Formula	Space group	Case	Functional	Result
ZrAsO$_{4}$	No. 8	-	r2SCAN meta-GGA	√⟨u²⟩ per Cartesian component for Zr at 0 K 0.034 Å; √⟨u²⟩ per Cartesian component for As at 0 K 0.036 Å; √⟨u²⟩ per Cartesian component for O at 0 K 0.062 Å
NZP-type rubidium zirconium phosphate	-	at T = 300 K	r2SCAN meta-GGA	frequency ω at which the normalized cumulative κ$_{L}$ of 100 nm grains reaches 90% 303 1/cm
lithium orthoantimonate	No. 13	W$_{Sb}$, at the allowed chemical potentials that minimize its formation energy	r2SCAN with HSE06 band edges	charge-state +1 formation energy (E$_{F}$ at the VB maximum) -2.66 eV; charge-state 0 formation energy (E$_{F}$ at the VB maximum) 1.41 eV; charge-state -1 formation energy (E$_{F}$ at the VB maximum) 5.93 eV
4H-ZnS	P63mc	-	r2SCAN meta-GGA	hole-polaron mass m$_{pol}$ 1.4 m₀